HSE06 predicts that MgSrBaSbAs in Cmc2_1, orthorhombic has a theoretical band gap of 1.25 eV.
HSE06 predicts that Fe7Si2O12 in C2/c has a theoretical band gap of 0.82 eV.